First-principles data

Compound	Space group	System	Theory	Remark	Result
isolated Mg adatom on Au(111) at an A step (square microfacet)	-	-	transition-state theory on r2SCAN+rVV10	this method missed its lab check on barriers; the adatom is metastable, as it's lower once it enters or rearranges the surface	rate per path of hopping along the step's foot (25 °C) 390000 s⁻¹; rate per path of hopping along the step's foot (100 °C) 1.1e+07 s⁻¹; rate per path of hopping along the step's foot (250 °C) 4.7e+08 s⁻¹; rate per path of hopping along the step's foot (400 °C) 3.8e+09 s⁻¹
reaction IrCl3* → IrCl2* + Cl* on Si-terminated IrSi(011) (axes b < a < c) precovered with 3.8 N(CH3)2 per nm²	-	1.57 nm² cell	optB88-vdW//rev-vdW-DF2	the same calculation in rev-vdW-DF2 missed its lab check on clean surfaces' barriers; the saddle has no imaginary mode on a rigid slab; the layer rearranges into a higher form than its reference, and a lower one may exist; an earlier saddle may be higher	energy of the transition state relative to the gas-phase reactant -4.09 eV
gaseous Ta(OH)	-	name: hydroxotantalum	binary-encounter-Bethe (BEB) theory on G0W0 levels//ωB97X-D3(BJ)	not checked against measurements	peak total electron-impact ionization cross section 9.46 Å²; electron energy at the peak of the ionization cross section 55 eV
H out-diffusion at the stepped Ru(101̄5) surface	-	the most weakly bound atom of an adsorbed layer of 9.9 H atoms/nm² (10 per cell), with the others left on the surface, from its most stable site up to 2.15 Å deep to that on the surface, no tunneling	r2SCAN+rVV10 + harmonic transition-state theory on rescaled rev-vdW-DF2 geometries and vibrations	not checked against measurements	log10 of the rate constant in s⁻¹ (200 °C) 8.6; log10 of the rate constant in s⁻¹ (300 °C) 9.4; log10 of the rate constant in s⁻¹ (400 °C) 9.9
wurtzite GaN	P6₃mc	tin–iron complex (Sn_Ga–Fe_Ga), charge +1, spin 5/2, about Cs symmetry	DD-PBE0 on HSE06 geometries	-	net spin on all the Fe atoms 4.06 electrons; net spin on all the Ga atoms 0.11 electrons; net spin on all the N atoms 0.81 electrons; net spin on all the Sn atoms 0.01 electrons
Al₃Zr	I4/mmm	freestanding 3.66-nm-thick (001)-oriented thin film, D023 structure, 25 atomic layers, both faces Al-terminated and cut 2.14 Å above the next Al/Zr layer	PBEsol on rescaled r2SCAN geometries	not checked against measurements	excess energy over the bulk crystal (0 K, surplus atoms referred to Al metal) 0.084 eV/atom; excess energy per nominal surface area (0 K, surplus atoms referred to Al metal) 1.43 J/m²
near-interface As vacancy at Al₂O₃ on As-terminated GaAs(001)	-	3.6 Å into the GaAs from interface 1, the upper As-terminated (001) face of GaAs against Al2O3, at a site bonded to 4 Ga	TASK	one site in one model; one charge is only metastable; includes a wider rearrangement of the stack; the defect moves or rebonds away from this site; the same calculation in HSE06 missed its lab check	transition level above valence band of GaAs (+3/+1) -0.39 eV; transition level above valence band of GaAs (+2/+1) -0.78 eV
gaseous SeH(CF3)	-	name: hydrido(trifluoromethyl)selenium	binary-encounter-Bethe (BEB) theory on G0W0 levels//ωB97X-D3(BJ)	not checked against measurements	total electron-impact ionization cross section at 12 eV 0.304 Å²; total electron-impact ionization cross section at 15 eV 0.931 Å²; total electron-impact ionization cross section at 20 eV 2.42 Å²; total electron-impact ionization cross section at 30 eV 5.19 Å²; total electron-impact ionization cross section at 50 eV 7.88 Å²; total electron-impact ionization cross section at 70 eV 8.79 Å²
gas-phase dissociative electron attachment e⁻ + P(OH)(OiPr)2 → P(OH)(OiPr) + OiPr⁻	-	-	ωB97M-V//ωB97X-D3(BJ)	not checked against measurements	thermochemical threshold energy at 0 K 2.35 eV
H₂O₂ on PF₃-precovered Rh(111) (3.0 PF₃/nm²)	-	1.01 nm² cell	rev-vdW-DF2	-	shortest bond from adsorbate O to surface Rh 2.21 Å; longest O-H bond length within the adsorbate 1.00 Å; O-O bond length within the adsorbate 1.49 Å
h-BN	P6₃/mmc	boron-on-nitrogen antisite, net spin 0 μB at charge 0 and 1 μB at charge -1	HSE06 + one-dimensional multiphonon theory	other routes probably dominate; depends on where the coupling is taken; such values missed their lab check badly, and real capture can be far faster	direct multiphonon capture cross-section at 300 K (electron capture at charge 0) 2.2e-23 cm²; direct multiphonon capture cross-section at 150 K (electron capture at charge 0) 2e-23 cm²; direct multiphonon capture cross-section at 450 K (electron capture at charge 0) 3.2e-23 cm²; direct multiphonon capture coefficient at 300 K (electron capture at charge 0) 2.3e-16 cm³/s; activation energy of the capture cross-section near 300 K (electron capture at charge 0) 0.02 eV
W substituting for Sc at the Σ11 (113)[1-10] symmetric tilt grain boundary in L12 Al3Sc	-	substituting for Sc 2.6 Å from the boundary plane, one solute atom per 1.11 nm²	r2SCAN	not checked against measurements	segregation energy from a substitutional site in bulk Al3Sc (negative if bound) -0.40 eV
baddeleyite-type HfO₂	-	zirconium–zirconium complex (Zr_Hf–Zr_Hf), net spin 0 μB at charge 0 and 1 μB at charge -1	DD-r2SCAN	-	mass-weighted displacement ΔQ between the charge states (0/-1) 2.07 amu^½ Å; largest displacement of an atom between the charge states (0/-1) 0.18 Å
bixbyite In₂O₃	-	zinc–fluorine complex (Zn_In–F_O), charge +1, spin 1/2, on the In site with 6 O at a mean 2.19 Å, about C1 symmetry, nucleus: In with 6 O at 2.12 to 2.26 Å, 3.86 Å from the atom with the most spin	PBEsol on HSE06 geometries	-	quadrupole coupling eQVzz/h of ¹¹⁵In 142 MHz; net spin on the atom (in its Voronoi cell) -0.002 electrons
amorphous In-Ga-Zn oxide (In:Ga:Zn = 3:1:1)	-	In atom (with a share of the trapped electrons; neighbours O at 2.17, 2.22, 2.26, 2.29 and 2.34 Å; nearest metal In at 2.86 Å; 1.82 Å from the defect) at an O vacancy with one H 2.8 Å away (charge -1; as H on metal; the missing O was bonded to 3 In; the metals nearest to the vacant site are In at 1.6 Å, In at 1.8 Å, In at 2.3 Å, In at 3.2 Å and Ga at 3.6 Å)	LAK ΔSCF on r2SCAN geometries	not checked against measurements; a learned potential made the glass; it may ionize in a larger cell; metals trap two of the electrons, and in HSE06 such forms are almost never as stable as charge +1; without the cell's charged background, about 0.2 eV higher per unit of positive charge	core-level In 3d binding-energy shift (relative to its element's mean in the defect-free film) -0.36 eV
cleavage of CH₃C(O)CHCCH₂* into CH₃CCHCCH₂* and O* on Al/Cu-terminated η2-CuAl(001) (setting with b shortest and a longest)	-	-	r2SCAN+rVV10//rev-vdW-DF2	not checked against measurements	reaction energy (each species adsorbed separately) -0.15 eV
monoclinic Ga₂O₃	-	manganese replacing gallium, charge -1, spin 5/2, on the Ga site with 6 O at a mean 2.00 Å, about Cs symmetry, nucleus: Ga with 4 O at 1.84 Å, 3.49 Å from the atom with the most spin, mean of 2 alike	r2SCAN on HSE06 geometries	the isotropic part lacks core polarization; in a test radical the isotropic part was over 25% off the all-electron value	isotropic ⁶⁹Ga hyperfine coupling a 4.92 MHz; axial ⁶⁹Ga hyperfine coupling b (A∥ = a + 2b) 0.36 MHz
the reaction Ni(dmap)2(g) + 2 SiH4(g) → NiSi2(s) + Hdmap(g) + CH3N(CH3)CH2C(CH3)O(g) + 4 H2(g)	-	Hdmap: 1-dimethylamino-2-propanol, dmap: 1-dimethylamino-2-propoxide	optB88-vdW//rev-vdW-DF2	this method missed its lab check, putting depositions too far uphill	electronic reaction energy -0.85 eV; reaction free energy with each gas at 1 bar (200 °C) -3.15 eV; reaction free energy with each gas at 1 bar (300 °C) -3.58 eV; reaction free energy with each gas at 1 bar (400 °C) -4.03 eV
2H-MoTe2	P63/mmc	Pt on Mo's site	HSE06	-	distance from the Pt atom to its nearest neighbour, Te (charge -2) 2.59 Å; displacement of the Pt atom from the lattice site (charge -2) 0.81 Å
ZB InP	-	sulfur–beryllium complex (S_P–Be_In), charge 0, C3v symmetry	HSE06 at r2SCAN's lattice	-	mean distance from Be to 3 P neighbours (for the defect's Be, 64-site cell, one k-point) 2.249 Å
a 6-atom In cluster on Ag(111)	-	unreacted with the surface	r2SCAN+rVV10	this method missed its lab check; a larger cell may hold a lower, longer shape	energy of the heaped or upright form less the flat-lying form 0.77 eV
O vacancy near the amorphous Al₂O₃/amorphous SiO₂ interface	-	5.2 Å into the amorphous Al2O3 from interface 1, total charge 0, reaction: among the atoms of the O vacancy + H2, a step that breaks Al-O, Al-H, Al-H, Al-O, Al-H and Al-O and forms Al-O, Al-O, Al-O and Al-H	r2SCAN+rVV10	one path at one site in one model; a more direct path may be much lower; more than one step, with one saddle converged; not checked against measurements	energy of the transition state relative to the neutral site alone and H2 in the gas -0.55 eV
Hf interstitial in a-Hf₄₁Si₁₁N₄₈	-	relaxed from the largest voids, mean over sites	RPBE on r2SCAN geometries	not checked against measurements; a learned potential made the glass	solution energy (against bulk Hf) 0.37 eV
hexagonal La₂O₃	-	manganese replacing lanthanum, charge -1, spin 5/2, about C3v symmetry, nucleus: Mn with 4 O at 2.08 to 2.15 Å, part of the defect and with the most spin	r2SCAN on HSE06 geometries	transition-metal guests' couplings missed their lab check; the orbital term is left out, and may be large	isotropic ⁵⁵Mn hyperfine coupling a -79.9 MHz; axial ⁵⁵Mn hyperfine coupling b (A∥ = a + 2b) -1.78 MHz